BClN₂Zn₂ [C2/c] was studied in r²SCAN, where its average of the 3 shortest interatomic distances from the Zn site equals 2.026 Å.